At the Stillinger-Weber (force field) level, Cd4S2SeTe [P3m1] (30% unlike-species pairs, P3m1 ordering) shows a total energy minus that of the P3m1 configuration in which 40% of pairs are unlike of -0.140 meV atom⁻¹.